Computed values

Formula; Symmetry; Case; Functional; Remark; Result
In-Ga-Zn oxide (amorphous, 3:1:2 metal atomic ratio); -; In atom (bonded to 5 O at 2.04 to 2.29 Å), defect-free, quenched sample 2; LAK on r2SCAN geometries; "such values missed their lab check, which had only other elements; a learned potential made the glass"; quadrupole coupling C_Q of ¹¹⁵In 210 MHz
In-Ga-Zn oxide (amorphous, 10:1:1 metal atomic ratio); -; "O atom (bonded to 3 In and 1 Zn; 2.56 Å from the defect) at an O vacancy holding one H (charge -1; as H on metal; the missing O was bonded to 3 In; nearest metals In at 2.1 Å, In at 2.1 Å, In at 3.1 Å, In at 3.6 Å and Ga at 3.7 Å)"; r2SCAN; "such values missed their lab check; a learned potential made the glass; it may ionize in a larger cell; metals trap two of the electrons, and in HSE06 such forms are almost never as stable as charge +1; includes a lasting rearrangement of the glass"; "quadrupole coupling C_Q of ¹⁷O -0.74 MHz; field-gradient asymmetry η 0.47"
the gas-phase dissociative ionization e⁻ + SnCl4(PMe3) → SnCl4 + PMe3⁺ + 2 e⁻; -; -; PBE0-D3(BJ)//ωB97X-D3(BJ); not checked against measurements; thermochemical threshold energy at 0 K 8.59 eV
clean TiN(100) surface; -; "reaction [C2H3O2]* + Mo(C6H6)2 → [C2H3O2]Mo(C6H6)* + C6H6 at a full inhibitor layer of acetic acid (bound by AcOH → C2H3O2* + ½ H2; 5.6 per nm²), 1.78 nm² cell, gas at 10 Pa"; transition-state theory on r2SCAN+rVV10; "not checked against measurements; a structure isn't fully relaxed; from a constrained structure, not a true saddle; with estimated vibrations"; "log10 of the net rate per site in s⁻¹, ignoring competing reactions (150 °C) -37.1; log10 of the net rate per site in s⁻¹, ignoring competing reactions (250 °C) -30.0; log10 of the net rate per site in s⁻¹, ignoring competing reactions (350 °C) -25.1"
reaction Zn(OH)(g) → Zn(g) + OH(g); -; -; ωB97M-V//ωB97X-D3(BJ); not checked against measurements; bond dissociation energy at 0 K 1.74 eV
AuGa; Pnma; axes b < a < c; r2SCAN + Boltzmann transport with electron-phonon scattering; "this method missed its lab check on Hall coefficients for a constant mean free path; so anisotropic that a polycrystal's value can lie far from the mean; may not be converged"; "ordinary weak-field Hall coefficient at 295 K (negative if electron-like) (field along a) 0.354 ×10⁻¹⁰ m³/C; ordinary weak-field Hall coefficient at 295 K (negative if electron-like) (field along b) -0.652 ×10⁻¹⁰ m³/C; ordinary weak-field Hall coefficient at 295 K (negative if electron-like) (field along c) -0.210 ×10⁻¹⁰ m³/C; ordinary weak-field Hall coefficient at 295 K (negative if electron-like) (averaged over directions) -0.169 ×10⁻¹⁰ m³/C; phonon-limited Hall mobility at 295 K (from the means over directions) 1.2 cm²/(V s)"
silicon carbide; P6_3mc, #186; phosphorus substituting for silicon at a double Shockley-type stacking fault on (0001), (6,2) in Zhdanov notation,, 4H polytype, Zhdanov numbers counted towards the Si face, charge +1, relative to its cubic site in the bulk on the polar fault's lower-energy side; HSE06 on r2SCAN geometries (VASP); "not checked against measurements; uncertain by about 0.01 eV from the potential step across the fault"; "site energy (0.9 Å from the fault's middle towards the anion face, in cubic stacking) 0.098 eV; site energy (1.6 Å from the fault's middle towards the cation face, in cubic stacking) 0.165 eV; site energy (3.5 Å from the fault's middle towards the anion face, in cubic stacking) 0.032 eV"
short-circuited RhAl(110)/ZrO2(001)/RhAl(110) capacitor with a ferroelectric Pca2_1 film; -; 8 cation planes thick, CsCl-type RhAl strained to fit the film, abrupt single-domain model, polarization counted from cubic fluorite; LDA on r2SCAN+rVV10 geometries; the same calculation in HSE06 missed its lab check; "electron barrier (interface that the polarization points away from) 1.35 eV; electron barrier (interface that the polarization points toward) 1.55 eV; hole barrier (interface that the polarization points away from) 2.46 eV; hole barrier (interface that the polarization points toward) 2.26 eV"
B3 aluminum antimonide; -; As on the Al site; DD-RSH-CAM; spin-orbit coupling matters here, and is left out; "transition level above valence band (+1/0) 0.69 eV; transition level below conduction band (+1/0) 1.11 eV"
one oxygen atom introduced into the amorphous Ru70Ta30 structure; -; in one cell, at the most stable site, with nearby atoms Ta 2.06, Ta 2.07, Ta 2.13, Ru 2.14, Ru 2.23 Å away, without zero-point energy; r2SCAN; "not checked against measurements; a learned potential made the glass"; solution energy at the most stable site (per atom, from triplet O2 gas) -2.43 eV
amorphous InGaZnO4; -; "O atom (bonded to 3 In; 3.45 Å from the defect) at an O vacancy (charge 0; the missing O was bonded to 3 In and 1 Zn; nearest metals Zn at 1.6 Å, In at 1.6 Å, In at 2.3 Å, In at 2.5 Å and Ga at 3.6 Å)"; r2SCAN; "not checked against measurements; a learned potential made the glass; with the core hole its sign may differ"; "initial-state O 1s binding-energy shift (relative to its element's mean in the defect-free film) -0.31 eV; initial-state O 1s binding-energy shift (relative to the same atom without the defect) 0.12 eV"
CH3CH(CH3)NC(CH3)NC(CH3)2O(ads) → CH3CH(CH3)NC(CH3)NC(CH3)CH3(ads) + O(ads) on the Cu(111) surface; -; -; harmonic transition-state theory on rev-vdW-DF2; this method missed its lab check on barriers; "log10 of the forward rate constant in s⁻¹ (200 °C) 3.9; log10 of the forward rate constant in s⁻¹ (300 °C) 5.6; log10 of the forward rate constant in s⁻¹ (400 °C) 6.7; log10 of the backward rate constant in s⁻¹ (300 °C, per site at unit coverages) 12.8"
diamond cubic silicon; -; interstitial C atom neighboring an interstitial O atom, charge +1, spin 1/2, about Cs symmetry, nucleus: O with 3 Si at 1.77 to 1.84 Å, part of the defect, 2.53 Å from the atom with the most spin; HSE06; sensitive to the k-mesh; "principal ¹⁷O hyperfine value (smallest in size) 2.38 MHz; principal ¹⁷O hyperfine value (middle in size) 3.10 MHz; principal ¹⁷O hyperfine value (largest in size) 3.90 MHz; core-polarization part of the isotropic ¹⁷O hyperfine coupling -0.45 MHz"
the reaction RuCl* → Ru* + Cl* on Al-terminated RuAl(100); -; -; rev-vdW-DF2; -; "Ru-Cl distance in the transition state (breaking bond) 3.09 Å; magnitude of the transition state's imaginary frequency (rigid slab) 88 cm-1; net Bader charge on the adsorbate in the transition state -2.64 e; zero-point correction to the forward barrier -0.02 eV"
bis(N,N'-diisopropylacetamidinato)iron adsorbed on hydroxylated α-Al2O3(0001), with 15.3 bridging OH per nm²; -; coverage 0.73 per nm², intact; RPBE-D3//r2SCAN+rVV10; not checked against measurements; adsorption energy (negative if bound) -1.30 eV
α-quartz silica; -; B on the Si site neighboring C on the O site, charge -1, spin 1, about C1 symmetry, nucleus: O with 2 Si at 1.60 to 1.64 Å, 2.84 Å from the atom with the most spin; HSE06; -; net p spin on the atom (in its PAW sphere) 0.021 electrons
reaction Ru(Me-amd)2(CO)2* → Ru(Me-amd)2(CO)* + CO* on Ru(0001) precovered with 10.1 H per nm²; -; 1.59 nm² cell, Me-amd: N,N'-dimethylacetamidinate; r2SCAN+rVV10//rev-vdW-DF2; "the same calculation in rev-vdW-DF2 missed its lab check on clean surfaces' barriers; the search may have missed a lower arrangement of the layer; any barrier to entering the layer is left out"; energy of the transition state relative to the gas-phase reactant -3.27 eV
C54 titanium disilicide; -; with a the shortest axis and c the longest; TASK; not checked against measurements; "product ρλ of resistivity and mean free path (constant mean free path, along a) 10.8 ×10⁻¹⁶ Ω m²; product ρλ of resistivity and mean free path (constant mean free path, along b) 12.0 ×10⁻¹⁶ Ω m²; product ρλ of resistivity and mean free path (constant mean free path, along c) 14.0 ×10⁻¹⁶ Ω m²; product ρλ of resistivity and mean free path (constant mean free path, averaged over directions) 12.2 ×10⁻¹⁶ Ω m²"
precursor complex in the gas-phase ligand metathesis of SiH(CH3)3 with AlH3 giving SiH2(CH3)2 and AlH2(CH3); -; singlet; ωB97X-D3(BJ); -; "Al-C distance (bond that the reaction forms) 3.45 Å; Al-C Mayer bond order (bond that the reaction forms) 0.00"
gaseous Rh(MeCp)⁻; -; quartet, anion of: (methylcyclopentadienyl)rhodium; ωB97M-V//ωB97X-D3(BJ); the doublet is spin-contaminated, so the true gap may differ much; electronic energy of the doublet relative to the quartet 0.25 eV
zinc-blende Ge0.5Si0.5; -; B on the Ge site, ordered model, charge -1, no free-carrier scattering, 1e20 defects/cm³; HSE06 (partly with r2SCAN force constants) + T-matrix and Boltzmann transport; "the same calculation in r2SCAN missed its lab check on dopants that give free carriers; the real, disordered material conducts heat much less well"; "mean phonon-defect scattering rate from the force-constant change alone (0.5 THz) 0.0011 ns⁻¹; mean phonon-defect scattering rate from the force-constant change alone (1 THz) 0.020 ns⁻¹; mean phonon-defect scattering rate from the force-constant change alone (1.5 THz) 0.14 ns⁻¹; mean phonon-defect scattering rate from the force-constant change alone (2 THz) 0.71 ns⁻¹; mean phonon-defect scattering rate from the force-constant change alone (3 THz) 15 ns⁻¹; mean phonon-defect scattering rate from the force-constant change alone (4 THz) 42 ns⁻¹"
dissociation of adsorbed HCOOH into adsorbed COOH and H on CH2CHCH2-precovered Mo(110) (2.7 CH2CHCH2 per nm²); -; 1.12 nm² cell; RPBE//rev-vdW-DF2; not checked against measurements; reaction energy (each species adsorbed separately) -0.83 eV
bare W(110); -; Hf atom (bonded to 4 F, and to W of the surface) of intact adsorbed HfF4, coverage 0.88 per nm²; PBEsol ΔSCF on r2SCAN+rVV10 geometries; "its lab check passed, but had no case like this; its calibration, in a metal, may not carry over; less sure for a transition metal in a compound"; core-level Hf 4f7/2 binding energy (from the Fermi level, calibrated to one measured line) 15.52 eV
PdSi; Pnma; stoichiometric crystal; PBEsol + transition-state theory with r2SCAN vibrations; "the same calculation in r2SCAN missed its lab check on diffusion in compounds; a lower path may exist"; "Arrhenius activation energy at 300 °C of the net-transport (not tracer) diffusivity of Si (along a) 2.20 eV; log10 of the net-transport (not tracer) diffusivity of Si in cm²/s at 100 °C (along a) -31.1; log10 of the net-transport (not tracer) diffusivity of Si in cm²/s at 300 °C (along a) -20.7; log10 of the net-transport (not tracer) diffusivity of Si in cm²/s at 400 °C (along a) -17.8"
the second transition state in the aqueous cleavage of the Si-N bond of SiF-NH at a corner of the cage Si4(NH)6, whose other corners bear H (a cluster model of silicon nitride) by OH⁻; -; "3 further explicit waters, etchant at 1 mol/L, associative path; at this point: H transfer"; B3LYP-D4/C-PCM; -; "Si-N distance (bond to the leaving group) 1.934 Å; magnitude of the imaginary frequency 1102 cm-1"
reaction 1/2 [RuF5]2(g) + 9/2 SiH3Cl(g) → RuSi(s) + 5/4 SiF4(g) + 9/4 SiCl2(g) + 27/4 H2(g); -; -; r2SCAN+rVV10//rev-vdW-DF2; this method missed its lab check, putting depositions too far uphill; "electronic reaction energy -7.64 eV; reaction free energy with each gas at 1 bar (200 °C) -10.85 eV; reaction free energy with each gas at 1 bar (300 °C) -11.45 eV; reaction free energy with each gas at 1 bar (400 °C) -12.06 eV"
In-Ga-Zn oxide (amorphous, 2:3:1 metal atomic ratio); -; "Ga atom (bonded to 4 O; 3.56 Å from the defect) at an O vacancy (charge +2; the missing O was bonded to 1 In and 2 Ga; nearest metals In at 2.1 Å, Ga at 2.3 Å, Ga at 2.5 Å, Ga at 2.6 Å and Ga at 3.5 Å)"; r2SCAN; "not checked against measurements; a learned potential made the glass; without the cell's charged background, about 0.2 eV higher per unit of positive charge; with the core hole its sign may differ"; "initial-state Ga 1s binding-energy shift (relative to its element's mean in the defect-free film) 0.23 eV; initial-state Ga 1s binding-energy shift (relative to the same atom without the defect) 0.22 eV"
α-AlF3(01-12) with a single AlF3 ad-unit; -; reaction Al* + F* + SiH4(g) → AlH* + SiH3F(g) at the added Al atom (originally bonded to 5 F), 1.92 nm² cell; r2SCAN+rVV10; not checked against measurements; reaction energy of the ligand's uptake 0.60 eV
a free-standing (100) film of 7 cation layers cut from rock salt (Fm-3m) MgO; -; 3×3 cell, bare; r2SCAN+rVV10; "not checked against measurements; the k-mesh can miss a band edge"; electron affinity (from the bulk band edge, mean of both faces) -0.29 eV
amorphous In2O3; -; "O atom (bonded to 4 In; 3.26 Å from the defect) at interstitial H (charge +1; as a hydroxyl; nearest metals In at 2.5 Å, In at 2.5 Å, In at 2.6 Å, In at 2.7 Å and In at 2.8 Å)"; HSE06 on r2SCAN geometries; "such values missed their lab check; a learned potential made the glass"; quadrupole coupling C_Q of ¹⁷O 2.14 MHz
gaseous HfCl4(py); -; name: tetrachloro(pyridine)hafnium; B2GP-PLYP-D3(BJ)//ωB97X-D3(BJ); not checked against measurements; "vertical ionization energy 10.59 eV; adiabatic ionization energy 9.49 eV; vertical electron affinity 0.75 eV; adiabatic electron affinity 1.33 eV; anion vertical detachment energy 2.02 eV"
gaseous Sr(C5Me5); -; name: (pentamethylcyclopentadienyl)strontium; ωB97X-D3(BJ); -; "Hirshfeld charge on the Sr atom 0.31 e; Hirshfeld charge on the pentamethylcyclopentadienyl ligand -0.32 e; Hirshfeld spin population on the Sr atom 0.93; Hirshfeld spin population on the pentamethylcyclopentadienyl ligand 0.07"